DFT results

rVV10 run on PbSnSe2, neutral selenium-on-lead antisite defect in a sheet, cell size N_atoms = 36 (remark: doubtful) finished: electron affinity (EA) = 5.26 eV
r2SCAN meta-GGA run on Zr2Ni7 [C2/m] finished: electronic DOS in a window of about ±0.2 eV centered on the Fermi energy = 0.826 states/eV per atom
r2SCAN meta-GGA run on Hf5Se4 [I4/m], (110) face, t_film = 21.9 Å finished: surface energy per unit area = 0.66 J m-2
SOGGA run on CuZn15 [P-6m2], neutral oxygen interstitial, supercell of 48 atoms, under zinc-rich conditions (remark: doubtful: it includes the strain energy of another functional's geometry) finished: E_f = -1.44 eV
HSE06 hybrid DFT run on D019 WIr3 [P6_3/mmc], antimony substituting for tungsten, dopant: Sb, 25% finished: electronic DOS in a window of about ±0.4 eV centered on the Fermi energy = 0.420 states/eV per atom
MACE-MPA-0 (machine-learned potential) run on InGa4AsSb4 [Cm], neutral missing gallium atom (site 2 of 4), 30-atom cell, chemical potentials of the pure elements finished: E_f = 1.42 eV
r2SCAN meta-GGA run on Mg5AgZn2 [I4/mcm], cadmium substituting for zinc, dopant: Cd, 12.5% finished: electronic DOS in a window of about ±0.4 eV centered on the Fermi energy = 0.306 states/eV per atom
TASK run on V4SbSe8 [I-4m2], neutral hydrogen interstitial, cell size N_atoms = 26 finished: electronic DOS in a window of about ±0.4 eV centered on the Fermi energy = 0.402 states/eV per atom, spin polarisation near the Fermi level = 53.32 %, total magnetization of the cell = 11.53 Bohr magnetons, maximum site-projected spin moment = 1.880 Bohr magnetons
r2SCAN meta-GGA run on Ti3VN4 [Cmmm] finished: lattice parameter a = 5.938 Å, b-axis lattice constant = 8.415 Å, c = 2.979 Å, D_calc = 5.591 g/cc, average nearest-neighbor distance ⟨dNN⟩ = 2.101 Å, average distance d_avg from V to the 6 nearest atoms = 2.101 Å
PET-MAD-S 1.6 (machine-learned potential) run on MgBeSnPbAs4 [I-4] finished: heat of formation = -0.23 eV/atom
HISS run on Y2Cu2Te [P-6m2], Mn substituting for Cu (site 2 of 2), 5.56% Mn (remark: doubtful) finished: total magnetization of the cell = 7.531 Bohr magnetons
GGA-PBEsol run on Fe2CoNi3 [P-3m1], (10-10) face, t_film = 4.3 Å finished: surface energy per unit area = 2.70 J m-2
MACE-MPA-0 (machine-learned potential) run on Fe5Ga [C2/m] finished: volume = 12.2 Å3/atom
OFR2 run on CaAgF4 [I4_1/a], (001) face, t_film = 10.1 Å (remark: doubtful: it includes the strain energy of another functional's geometry) finished: surface energy per unit area = 0.44 J m-2
MACE-MPA-0 (machine-learned potential) run on Hf2NbWC4 [C2/m] finished: compression modulus = 327 GPa
GGA-PBEsol run on Sr2PdSn3 [Fmmm] finished: electronic DOS in a window of about ±0.4 eV centered on the Fermi energy = 0.455 states/eV per atom
vdW-DF2 run on Co5CuAl6 [Cmmm], (010) face, t_film = 12.1 Å finished: electronic DOS in a window of about ±0.2 eV centered on the Fermi energy = 0.540 states/eV per atom, maximum site-projected spin moment = 0.003 Bohr magnetons
r2SCAN meta-GGA run on Sc4RhPd3 [P4/mmm], (110) surface, 11.3 Å film finished: average nearest-neighbor distance ⟨dNN⟩ = 2.745 Å, separation of the film's two opposite outermost atomic planes = 9.291 Å, separation of the closest pair of atoms = 2.590 Å
r2SCAN meta-GGA run on PdNi6 [R-3m] finished: C13 = 123.9 GPa, C33 = 371.0 GPa, C44 = 83.01 GPa, maximum site-projected spin moment = 0.849 Bohr magnetons, Hill-averaged Poisson ratio = 0.303, isotropic aggregate VP = 5.902 km s⁻¹
HSEsol run on Sr2FeAuO6 [R-3], (11-20) face, t_film = 8.4 Å (remark: not the ground state; doubtful: this k-mesh is coarse for a metal) finished: vacuum work function = 5.89 eV
r2SCAN meta-GGA run on Hf2Ti2S5Se3 [Pm], bismuth substituting for selenium (site 1 of 3), 1-in-6 replacement (remark: doubtful: it includes the strain energy of another functional's geometry) finished: ΔE_sub = 2.56 eV
HLE16 run on ZrSeHI [R3m] finished: conduction-band effective mass = 1.39 m0
GGA-PBEsol run on ZrNbFe2P2 [Pmn21] finished: heat of formation = -1.11 eV/atom
r2SCAN meta-GGA run on Mn3Fe4Co [C2/m], neutral missing manganese atom (next to 2 Co, 4 Fe and 2 Mn), cell size N_atoms = 32 (remark: doubtful: the cell may not be fully relaxed) finished: average outward displacement of the defect's nearest neighbors = -0.193 Å, maximum host-atom displacement = 0.432 Å
optPBE-vdW run on Hf5Te4 [I4/m], scandium substituting for hafnium (13-fold site), 1-in-15 replacement (remark: doubtful: it includes the strain energy of another functional's geometry) finished: ΔE_sub = -0.68 eV
HSE06+D3(BJ) run on Nb2CSSe [P3m1], 2D sheet, number of layers: 1 finished: electronic DOS in a window of about ±0.2 eV centered on the Fermi energy = 0.221 states/eV per atom
HSE06 hybrid DFT run on ZrTiIr [C2/m], Hf substituting for Zr, 1 in 12 finished: electronic DOS in a window of about ±0.4 eV centered on the Fermi energy = 0.547 states/eV per atom
GGA-PBEsol run on Sn2SbTe4 [Fdd2] finished: heat of formation = -0.14 eV/atom
PBEsol+SOC run on rock-salt GdP, (001) face, t_film = 11.3 Å (remark: doubtful) finished: vacuum work function = 3.95 eV
r2SCAN meta-GGA run on Rh8Pt [I4/mmm], (100) face, t_film = 8.1 Å finished: vacuum work function = 4.37 eV
r2SCAN+SOC run on Ca3LaAu4 [Im-3m], neutral missing gold atom, 32-atom cell, chemical potentials of the pure elements (remark: doubtful: it includes the strain energy of another functional's geometry) finished: E_f = 1.55 eV
r2SCAN+rVV10 run on SrRu2P2 [I4/mmm] finished: electronic DOS in a window of about ±0.4 eV centered on the Fermi energy = 0.321 states/eV per atom